Calculations on the (010) GaAl2Sb3 surface (Cc, #9) (19.5 Å thick film) with LDA (remark: doubtful: it includes the strain energy of another functional's geometry) yield a surface energy σ of 0.68 J m-2. With PBEsol, we obtain for the (100) Mg2ZnN2 surface (C2/m, #12) (9.3 Å thick film) a surface energy σ of 1.20 J m-2. With PET-OMAD-S (machine-learned potential), we obtain for the (110) CaYAuGe surface (F-43m, #216) (10.1 Å thick film) a surface energy σ of 0.78 J m-2. Calculations on the (110) MgZrZn2 surface (P4/mmm, #123) (8.7 Å thick film) with MACE-MPA-0 (machine-learned potential) yield a surface energy σ of 1.12 J m-2. Calculations on the (110) NiAg8 surface (I4/mmm, #139) (18.0 Å thick film) with PET-OMat-S (machine-learned potential) yield a surface energy σ of 0.79 J m-2. Calculations on the (100) surface of In5As2Sb3 (C2/m) (11.9 Å film) with LDA (remark: doubtful: it includes the strain energy of another functional's geometry) yield a surface energy σ of 0.64 J m-2. Calculations on the (010) MnCo2 surface (Cmcm, #63) (19.0 Å thick film) with PBEsol yield a surface energy σ of 3.45 J m-2. Calculations on the (110) MgPd2Cu surface (Fm-3m, #225) (4.3 Å thick film) with r2SCAN+SOC (remark: doubtful: it includes the strain energy of another functional's geometry) yield a surface energy σ of 1.39 J m-2. Calculations on the (110) CaZn surface (Pm-3m, #221) (20.4 Å thick film) with optB86b-vdW (remark: doubtful: it includes the strain energy of another functional's geometry) yield a surface energy σ of 0.80 J m-2. Calculations on the (110) Mg2NiCu surface (Fm-3m, #225) (6.5 Å thick film) with optPBE-vdW yield a surface energy σ of 1.15 J m-2. With vdW-DF-C09, we obtain for the (110) TaNbWMo surface (P4mm, #99) (9.0 Å thick film) (remark: doubtful: it includes the strain energy of another functional's geometry) a surface energy σ of 3.26 J m-2. Calculations on the (110) Ba2CaSeO6 surface (Fm-3m, #225) (8.7 Å thick film) with SevenNet-l3i5 (machine-learned potential) yield a surface energy σ of 1.08 J m-2. With r2SCAN+D4, we obtain for the (010) BeZnS2 surface (Cm, #8) (9.0 Å thick film) a surface energy σ of 0.70 J m-2. With r2SCAN+rVV10, we obtain for the (11-20) CrRh3 surface (P-6m2, #187) (5.3 Å thick film) (remark: doubtful: it includes the strain energy of another functional's geometry) a surface energy σ of 3.19 J m-2. Calculations on the (110) Sc3Te4 surface (C2/m, #12) (7.8 Å thick film) with MACE-MPA-0 (machine-learned potential) yield a surface energy σ of 0.51 J m-2. With PBEsol, we obtain for the (001) Ta3Nb8 surface (C2/m, #12) (12.4 Å thick film) a surface energy σ of 2.76 J m-2. With OFR2, we obtain for the (100) Au2AgIn2 surface (Pmmn, #59) (9.2 Å thick film) (remark: doubtful: it includes the strain energy of another functional's geometry) a surface energy σ of 0.76 J m-2. Calculations on the (010) Zr2NiS4 surface (Cm, #8) (5.5 Å thick film) with LDA (remark: doubtful: it includes the strain energy of another functional's geometry) yield a surface energy σ of 1.31 J m-2. Calculations on the (001) ZnWO4 surface (P21/c, #14) (5.1 Å thick film) with SevenNet-0 (machine-learned potential) yield a surface energy σ of 0.72 J m-2. With BEEF-vdW, we obtain for the (010) Cd4ZnSe2Te3 surface (Imm2, #44) (8.8 Å thick film) (remark: doubtful: it includes the strain energy of another functional's geometry) a surface energy σ of 0.27 J m-2. With PBEsol, we obtain for the (100) Cd4HgSeTe4 surface (Imm2, #44) (6.8 Å thick film) a surface energy σ of 0.27 J m-2. Calculations on the (100) Cd2Hg3Te5 surface (Imm2, #44) (4.6 Å thick film) with HSE06 yield a surface energy σ of 0.13 J m-2. With r²SCAN, we obtain for the (010) surface of InAl2NAs2 (Cm) (5.6 Å film) a surface energy σ of 0.73 J m-2. With LDA, we obtain for the (11-20) Ni2Ag2In5Bi surface (P3m1, #156) (9.0 Å thick film) (remark: doubtful: it includes the strain energy of another functional's geometry) a surface energy σ of 0.70 J m-2.